Q: What does MACE-MPA-0 (machine-learned potential) give for CuAg (I41/amd)?
A: The G_VRH is 16.84 GPa, the E_Hill is 47.89 GPa, the C11 is 108.6 GPa, the C12 is 108.3 GPa, the C13 is 88.03 GPa and the C33 is 129.8 GPa.

Task: estimate the PET-OMAD-S (machine-learned potential) result for tetragonal Rh₃Pt₃Au₂Zn₄ (I4/mmm, no. 139).
Answer: G_VRH 52.80 GPa, E_Hill 145.3 GPa, highest Gamma-point phonon wavenumber of the calculated cell 241.8 cm-1, ΔH_mix relative to Pt₃AuZn₂ (P4/mmm) and Rh₃AuZn₂ (P4/mmm) -10.52 meV atom⁻¹, Poisson's ratio (Hill) 0.376 and polycrystalline P-wave velocity 4.195 km/s

Q: What does MACE-MPA-0 (machine-learned potential) give for CuAu2AsTe4 (I-42m)?
A: The G_VRH is 4.63 GPa, the E_Hill is 13.40 GPa, the C11 is 45.75 GPa, the C12 is 42.59 GPa, the C13 is 38.36 GPa and the C33 is 47.61 GPa.

Task: estimate the PET-OMAD-S (machine-learned potential) result for rhombohedral Al₅PSb₄ (R3m, no. 160).
Answer: G_VRH 28.33 GPa, E_Hill 72.48 GPa, C11 96.20 GPa, C12 35.02 GPa, C13 30.52 GPa and C33 108.0 GPa

Q: What does MACE-MPA-0 (machine-learned potential) give for tetragonal ScAl₄As₅ (I4̄, no. 82)?
A: The G_VRH is 20.42 GPa, the E_Hill is 55.92 GPa, the C11 is 92.77 GPa, the C12 is 57.00 GPa, the C13 is 62.85 GPa and the C33 is 90.27 GPa.

Q: What does vdW-DF2 give for tetragonal LiAgAl₂S₄ (I4̄2m, no. 121)?
A: The G_VRH is 22.70 GPa, the E_Hill is 59.39 GPa, the C11 is 73.74 GPa, the C12 is 50.50 GPa, the C13 is 37.23 GPa and the C33 is 69.22 GPa.

Q: What does DFT (PBEsol) give for rocksalt RbCl (Fm3̄m, no. 225)?
A: The G_VRH is 8.39 GPa, the E_Hill is 21.52 GPa, the C11 is 38.82 GPa, the C12 is 5.40 GPa, the C44 is 5.08 GPa and the Poisson's ratio (Hill) is 0.283.
Measurements on RbCl (Fm-3m) find a shear modulus of 7.8 GPa, a Young's modulus of 19 GPa (polycrystal, 298 K), a C11 of 36.46 GPa (295 K), a C12 of 6.2 GPa (cubic, 298 K), a C44 of 4.7 GPa (cubic, 298 K) and a Poisson's ratio of 0.298 (NaCl structure, polycrystal, 298 K, Voigt-Reuss-Hill average of single-crystal constants, from single-crystal elastic constants).

Q: What does MACE-MPA-0+D3(BJ) (machine-learned potential) give for YInCO (P63mc)?
A: The G_VRH is 52.68 GPa, the E_Hill is 137.2 GPa, the C11 is 219.5 GPa, the C12 is 95.17 GPa, the C13 is 65.29 GPa and the C33 is 166.8 GPa.

Task: estimate the PET-OMat-S (machine-learned potential) result for tetragonal V₄CrMn (P4/mmm, no. 123).
Answer: G_VRH 58.81 GPa, E_Hill 161.0 GPa, C11 349.5 GPa, C12 134.5 GPa, C13 135.6 GPa and C33 331.6 GPa

Q: What does vdW-DF2 give for cubic BaSrSn (F4̄3m, no. 216)?
A: The G_VRH is 11.17 GPa, the E_Hill is 28.45 GPa, the C11 is 42.08 GPa, the C12 is 10.37 GPa and the C44 is 8.81 GPa.

Task: estimate the BEEF-vdW result for tetragonal Ca₂SeH₂ (I4/mmm, no. 139).
Answer: G_VRH 24.26 GPa, E_Hill 61.62 GPa, C11 115.8 GPa, C12 8.33 GPa and C13 17.61 GPa

Task: estimate the PET-OMat-S (machine-learned potential) result for tetragonal CoPt₃ (I4/mmm, no. 139).
Answer: G_VRH 74.02 GPa, E_Hill 199.0 GPa, C11 277.0 GPa, C12 184.6 GPa, C13 177.1 GPa and C33 284.0 GPa

Task: estimate the SevenNet-0 (machine-learned potential) result for Hf3VN (Pm-3m).
Answer: G_VRH 60.67 GPa, E_Hill 162.0 GPa, C11 291.4 GPa, C12 99.74 GPa, C44 44.30 GPa and Poisson's ratio (Hill) 0.335

Task: estimate the Stillinger-Weber (force field) result for trigonal Cd₃Hg₃Se₅Te (P3m1, no. 156).
Answer: G_VRH 22.39 GPa, E_Hill 58.41 GPa, C11 79.71 GPa, C12 34.78 GPa, C13 32.92 GPa and C33 87.40 GPa

Q: What does PET-MAD-S 1.6 (machine-learned potential) give for Ge7Si3 (Imm2)?
A: The G_VRH is 43.15 GPa, the E_Hill is 107.9 GPa, the Poisson's ratio (Hill) is 0.251, the H_V (empirical estimate) is 6.516 GPa, the polycrystalline P-wave velocity is 5.380 km/s and the v_t (polycrystal) is 3.104 km/s.

Q: What does PET-OMAD-S (machine-learned potential) give for Pb2AsI (R-3m)?
A: The G_VRH is 14.77 GPa, the E_Hill is 38.92 GPa, the C11 is 57.10 GPa, the C12 is 20.50 GPa, the C13 is 28.69 GPa and the C33 is 50.12 GPa.

Task: estimate the PET-OMat-S+D3(BJ) (machine-learned potential) result for orthorhombic Sr₂ZnPAs (Cmc2₁, no. 36).
Answer: G_VRH 29.94 GPa, E_Hill 74.35 GPa, Poisson's ratio (Hill) 0.242, polycrystalline P-wave velocity 4.417 km/s, v_t (polycrystal) 2.578 km/s and Debye temperature (elastic) 289.0 K

Task: estimate the vdW-DF2 result for tetragonal AcSBr (P4/nmm, no. 129).
Answer: G_VRH 13.50 GPa, E_Hill 36.73 GPa, C11 62.40 GPa, C12 49.63 GPa and C13 23.25 GPa

Task: estimate the PET-OMAD-S (machine-learned potential) result for orthorhombic Mo₂Pd₅Ir (Amm2, no. 38).
Answer: G_VRH 90.46 GPa, E_Hill 241.6 GPa, highest Gamma-point phonon wavenumber of the calculated cell 228.8 cm-1, ΔH_mix relative to MoIr₃ (P63/mmc) and MoPd₃ (P63/mmc) 13.92 meV atom⁻¹, Poisson's ratio (Hill) 0.335 and polycrystalline P-wave velocity 5.275 km/s

Task: estimate the MACE-MPA-0 (machine-learned potential) result for HfNb2Au9 (P-3m1).
Answer: G_VRH 19.27 GPa, E_Hill 55.40 GPa, C11 184.4 GPa, C12 134.0 GPa, C13 124.6 GPa and C33 193.7 GPa

Q: What does PET-OMat-S (machine-learned potential) give for trigonal BaLa (P3̄m1, no. 164)?
A: The G_VRH is 6.28 GPa, the E_Hill is 16.51 GPa, the C11 is 24.80 GPa, the C12 is 12.96 GPa, the C13 is 6.84 GPa and the C33 is 30.92 GPa.

Task: estimate the PET-OMat-S (machine-learned potential) result for Cd2HgMgS4 (Pmm2).
Answer: G_VRH 17.58 GPa, E_Hill 47.45 GPa, Poisson's ratio (Hill) 0.350, polycrystalline P-wave velocity 4.024 km/s, v_t (polycrystal) 1.934 km/s and Debye temperature (elastic) 219.8 K

Task: estimate the DFT (PBEsol) result for Cs4KCuO2Se (P4/mmm).
Answer: G_VRH 8.08 GPa, E_Hill 21.61 GPa, C11 38.63 GPa, C12 9.99 GPa and C13 13.49 GPa

Task: estimate the MACE-MPA-0+D3(BJ) (machine-learned potential) result for monoclinic Hg₂Mg₃ZnS₄Se₂ (Pm, no. 6).
Answer: G_VRH 14.23 GPa, E_Hill 39.34 GPa, highest Gamma-point phonon wavenumber of the calculated cell 336.5 cm-1, ΔH_mix relative to HgZn₂S₂Se (R3m) and HgMg₂S₂Se (R3m) 5.156 meV atom⁻¹, Poisson's ratio (Hill) 0.382 and polycrystalline P-wave velocity 3.969 km/s

Task: estimate the DFT-LDA result for triclinic Rb₂AsPS₄ (P1, no. 1).
Answer: G_VRH 7.07 GPa, E_Hill 18.64 GPa, highest Gamma-point phonon wavenumber of the calculated cell 548.0 cm-1, Poisson's ratio (Hill) 0.318, polycrystalline P-wave velocity 2.995 km/s and v_t (polycrystal) 1.546 km/s

Task: estimate the DFT (PBEsol) result for Li2HgSiSe4 (I-4).
Answer: G_VRH 13.51 GPa, E_Hill 35.94 GPa, C11 47.33 GPa, C12 25.89 GPa and C13 31.14 GPa

Q: What does PET-OMAD-S (machine-learned potential) give for hexagonal Ti₆AgSb₂ (P6̄2m, no. 189)?
A: The G_VRH is 46.65 GPa, the E_Hill is 123.9 GPa, the C11 is 189.5 GPa, the C12 is 90.32 GPa, the C13 is 101.7 GPa and the C33 is 130.0 GPa.

Q: What does DFT (PBEsol) give for orthorhombic Hg₃STe₂ (Cmc2₁, no. 36)?
A: The G_VRH is 14.03 GPa, the E_Hill is 38.24 GPa, the Poisson's ratio (Hill) is 0.363, the polycrystalline P-wave velocity is 2.874 km/s, the v_t (polycrystal) is 1.332 km/s and the Debye temperature (elastic) is 142.0 K.

Q: What does PET-OMat-S (machine-learned potential) give for rhombohedral Ta₂ZnC (R3m, no. 160)?
A: The G_VRH is 91.91 GPa, the E_Hill is 231.7 GPa, the C11 is 318.4 GPa, the C12 is 121.3 GPa, the C13 is 87.96 GPa and the C33 is 241.1 GPa.

Task: estimate the PET-OMAD-S (machine-learned potential) result for α-RuP₄ (P2₁/c, no. 14).
Answer: G_VRH 96.74 GPa, E_Hill 238.6 GPa, Poisson's ratio (Hill) 0.233, polycrystalline P-wave velocity 7.516 km/s, v_t (polycrystal) 4.433 km/s and Debye temperature (elastic) 590.6 K

Task: estimate the DFT (PBEsol) result for tetragonal BaScF₅ (P4/mmm, no. 123).
Answer: G_VRH 41.74 GPa, E_Hill 110.4 GPa, C11 196.9 GPa, C12 102.5 GPa and C13 49.76 GPa

Task: estimate the MACE-MPA-0 (machine-learned potential) result for tetragonal InAsO₄ (I4̄, no. 82).
Answer: G_VRH 12.08 GPa, E_Hill 30.84 GPa, C11 42.72 GPa, C12 3.39 GPa, C13 20.79 GPa and C33 34.02 GPa